Calculated properties

According to r²SCAN on HSE06 geometries, the O_N–V_B complex in zinc-blende boron nitride (charge -1, spin 1/2, about Cs symmetry, nucleus: B with 4 N at 1.47 to 1.59 Å, 3.06 Å from the atom with the most spin, mean of 2 alike) has a ¹¹B nuclear quadrupole coupling eQV_zz/h of -1.30 MHz and a spin density integrated over the atom's Voronoi cell of -0.003 electrons.

At the r²SCAN on HSE06 geometries level, the B_Ga–V_Ga complex in gallium arsenide (charge -2, spin 1/2, about Cs symmetry, nucleus: B with 4 As at 2.13 to 2.16 Å, part of the defect, 2.13 Å from the atom with the most spin) shows a ¹¹B nuclear quadrupole coupling eQV_zz/h of 0.20 MHz and a spin density integrated over the atom's Voronoi cell of 0.009 electrons.